Calculated properties

SiF2 on Ru(0001) with every fcc hollow filled by H, molecular adsorption, coverage 0.99 nm⁻² | r2SCAN+rVV10 (remark: a bond of the surface opens) | shortest bond from adsorbate Si to surface Ru 2.31 Å | shortest bond from adsorbate Si to surface H 1.71 Å | largest change in Si-F bond length on adsorption -0.006 Å
SiH3SiH2SiH2 adsorption on Ru/Si-terminated CsCl-type RuSi(110) | rev-vdW-DF2 (remark: an adsorbate has partly split) | shortest bond from adsorbate Si to surface Ru 2.41 Å | shortest bond from adsorbate H to surface Ru 1.73 Å | longest Si-H bond length within the adsorbate 1.71 Å | longest Si-Si bond length within the adsorbate 2.92 Å
SiH4/RuAl(110), clean surface, coverage 1.00 per nm², reacted: split into SiH2 (on Ru) and 2 × H (on Ru), 2 Si-H bonds opened | rev-vdW-DF2 | shortest bond from adsorbate Si to surface Ru 2.41 Å